- Ag5PS4ICl (space group No. 6): PBEsol Ag5PS4I2–Ag5PS4Cl2 mixing energy (Amm2 endmembers as reference) -3.769 meV per atom